First-principles data

crystal & symmetry & functional & cell volume per atom [Å³ per atom] \\
\hline
Al2Cu5Ag & #166 & EAM (force field) & 13.8 \\